| compound | system | method | remark | Arrhenius activation energy E<sub>a</sub>,des for desorption of the intact molecule, T = 250 °C [eV] | log10 of the molecular desorption rate constant in s⁻¹ at 150 °C | log10 of the molecular desorption rate constant in s⁻¹ at 250 °C | log10 of the molecular desorption rate constant in s⁻¹ at 350 °C |
|---|---|---|---|---|---|---|---|
| bare amorphous HfO2 | tricarbonyl(trimethylenemethane)ruthenium adsorbed on a full inhibitor layer of (dimethylamino)trimethylsilane (bound by SiMe3(NMe2) → SiC3H9* + C2H6N*; 0.8 per nm²), 1.19 nm² cell | transition-state theory on ωB97M-V//r2SCAN+rVV10 | not checked against measurements; one patch of a glass that a learned potential made; with estimated vibrations | 1.00 | 5.9 | 8.2 | 9.7 |